PBE+D3(BJ) predicts that Sn3S4Se2 in Cm, No. 8 has an E_rel (reference: C2/m ordering, 39% unlike pairs) of 1.209 meV per atom.